Simulation summary

Compound	Symmetry	Functional	Remark	Ratio of bulk modulus to shear modulus	Longitudinal wave velocity [km s⁻¹]	Shear sound velocity [km s⁻¹]	Mean sound velocity vm [km s⁻¹]	Debye temperature TD [K]	Lower limit of lattice thermal conductivity [W m⁻¹ K⁻¹]
Ti4FeIr3	I4/mmm	r2SCAN meta-GGA	metallic, and in good metals electrons carry most of the heat	3.32	5.10	2.37	2.67	325	0.92